DFT results

r²SCAN+U predicts that Mn2V3O8 [C2/m] (remark: without scattering by spins) has a lattice thermal conductivity along a at 300 K by the Boltzmann equation in r2SCAN+U of 5.16 W/(m K), a lattice thermal conductivity along b at 300 K by the Boltzmann equation in r2SCAN+U of 5.01 W/(m K), a lattice thermal conductivity along c at 300 K by the Boltzmann equation in r2SCAN+U of 6.84 W/(m K), a lattice thermal conductivity in its best direction at 300 K by the Boltzmann equation in r2SCAN+U of 6.85 W/(m K) and a mean lattice thermal conductivity with one isotope of each element at 300 K by the Boltzmann equation in r2SCAN+U of 5.55 W/(m K).